MnTeS (space group P2/m, monoclinic) | r2SCAN+rVV10 | EFG tensor eigenvalue V<sub>zz</sub> for Te -18.8 ×10²¹ V/m² | Te quadrupolar asymmetry parameter η<sub>Q</sub> 0.87 | EFG tensor eigenvalue V<sub>zz</sub> for S -2.49 ×10²¹ V/m² | S quadrupolar asymmetry parameter η<sub>Q</sub> 0.57 | magnitude of C<sub>Q</sub>(S) 4.18 MHz | position of the highest-frequency peak in the sulfur NQR spectrum 2.20 MHz